DFT results

r2SCAN+rVV10 gives amorphous indium tin gallium oxide (In0.55Sn0.24Ga0.21O1.62) (remark: a learned potential made the glass) a mass density (ρ) of 6.508 g/cm³, an elastic modulus (E) of 114.739 GPa, a mean coordination of the cations of 5.513, an avg. bond length of 2.091 angstrom and a ΔE_form of -1.818 eV atom⁻¹.